With HSE06 hybrid DFT, we obtain for the (11-20) surface of InGa2AlP4 (P3m1) (7.8 Å film) a calculated bandgap energy of 2.47 eV.
With r2SCAN meta-GGA, we obtain for Sn substituting for Se in zinc-blende BeSe (F-43m) (1 in 27) a total magnetic moment per cell of 2 μ_B.
Calculations on Co8 Ti1 (I4/mmm, No. 139) with r2SCAN meta-GGA (remark: doubtful) yield a cell parameter a of 7.556 Å and a unit cell dimension c of 3.549 Å.
Calculations on the (001) facet of Cs2 Mn1 Sn1 Te4 (Fddd, No. 70) (12.7 Å thin film) with r2SCAN meta-GGA yield an electron affinity χ of 3.27 eV.
Calculations on the (100) surface of RuO2 (C2/m) (20.7 Å film) with DFT (PBEsol) yield a density of states within about 0.2 eV of the Fermi energy of 0.571 states/eV per atom.
Calculations on Al substituting for Mn in In2CuMnS4 (I-42m) (1 in 4) with vdW-DF-cx (remark: doubtful: it includes the strain energy of another functional's geometry) yield a substitution energy E_sub of -0.22 eV.
Calculations on Ag1 Au2 Se4 V1 (P-42m, No. 111) with HSE06 hybrid DFT yield an electron band mass of 1.72 mₑ.
With DFT (PBEsol), we obtain for the (100) facet of ordered K₀.₂Na₀.₈I (I4/mmm, No. 139) (9.3 Å thin film) a surface energy of 0.19 J/m^2.
Calculations on the (010) facet of ordered Hf₀.₅Ti₀.₅N (Pmmn, No. 59) (4.4 Å thin film) with DFT (PBEsol) yield a work function of 2.84 eV.
Calculations on In1 La1 Mg1 Zn1 (F-43m, No. 216) with PET-MAD-S 1.6 (machine-learned potential) yield an average volume per atom of 24.1 Å³ per atom.
With DFT (PBEsol), we obtain for V_Rb⁰ in Bi1 K2 Rb1 (Fm-3m, No. 225) (supercell of 32 atoms) (remark: doubtful) a total magnetic moment per cell of 0.370 μ_B and a maximum local spin moment of 0.023 μ_B.
With DFT (PBEsol), we obtain for V_H⁰ (site 3 of 4) in H4 N2 Te1 Zn1 (P2₁, No. 4) (32-atom cell, μi = μi(pure element)) a formation energy E_f of 1.90 eV.
Calculations on Hg_In (site 3 of 4) in In4 O12 Sn3 (P1, No. 1) (sublattice concentration 1/8) with TM yield a calculated widest gap in the density of states around EF of 0.388 eV and a calculated energy gap between occupied and unoccupied states of 0.388 eV. In experiments on In4 O12 Sn3 (phase not stated), the optical gap is 3.5 eV (film, 1e+21 carriers per cm³, 298 K, rough value, sputtered at room temperature, degenerate n-type, optical transmission).
Calculations on Co1 Ge2 La2 (C2/m, No. 12) with HSE06 hybrid DFT yield a density of states within about 0.4 eV of the Fermi energy of 0.462 states/eV per atom.
With r2SCAN meta-GGA, we obtain for Hf1 Ir2 Y1 (P4/mmm, No. 123) a ΔHf of -1.01 eV atom⁻¹.
With AM05, we obtain for F substituting for S in K2MoO3S (P-1) (1 in 4) (remark: doubtful: it includes the strain energy of another functional's geometry) a substitution energy E_sub of -1.42 eV.
Calculations on a sheet of TiS2 (C2/m) (3 layers) with HSE06+D3(BJ) yield a calculated minimum vertical band gap of 1.138 eV.
With r2SCAN+rVV10, we obtain for the (110) facet of cubic BP (14.4 Å thin film) an ionization energy of 5.72 eV.
Calculations on Co1 Ga2 Zr1 (Cmcm, No. 63) with DFT-LDA yield a density of states within about 0.2 eV of the Fermi energy of 0.523 states/eV per atom.
With DFT (PBEsol), we obtain for Al4 Mn1 Pd3 (P4/mmm, No. 123) a frequency of the lowest Γ-point optical mode (negative values denote imaginary frequencies) of 81.57 cm⁻¹.
With DFT-LDA, we obtain for Bi_Pt in 1T-PtS₂ (P-3m1, No. 164) (sublattice concentration 1/9) (remark: doubtful) a total magnetic moment per cell of 0.000 μ_B and a maximum local spin moment of 0.000 μ_B.
With HSE06 hybrid DFT, we obtain for Cu_Ag in Ag1 Ga1 Hg2 S4 (I-42m, No. 121) (sublattice concentration 1/4) (remark: doubtful: it includes the strain energy of another functional's geometry) a substitution energy E_sub of -0.10 eV.
Calculations on the (100) surface of MgLaSn (P4/nmm) (4.6 Å film) with HISS yield a work function of 3.20 eV.
Calculations on Ge1 Sc5 Te5 (C2/m, No. 12) with HISS yield a density of states within about 0.4 eV of the Fermi energy of 0.237 states/eV per atom.